Computed values

SiO2 on Si(001) (model 3), Si atom (bonded to 1 H at 1.46 Å, 1 O at 1.64 Å and 2 Si at 2.33 to 2.35 Å; 0.7 Å into the Si from the interface) in a stack / HSE (remark: one small model of the interface) / IAO atomic charge of silicon in the electronic ground state: 0.70 e
HfO2-on-SiO2 dielectric stack on the (110) surface of silicon, Si atom (bonded to 4 O at 1.60 to 1.64 Å; 4.0 Å from the defect's centre; 1.4 Å into the amorphous SiO2 from the Si/SiO2 interface at the channel's upper face) at a Si dangling bond (backed by three Si, a centre of the Pb family) (charge 0; spin moment 1 μB; 0.9 Å into the Si from the Si/SiO2 interface at the channel's upper face) in a stack / HSE (remark: one small model of the interface) / IAO atomic charge of silicon in the electronic ground state: 1.79 e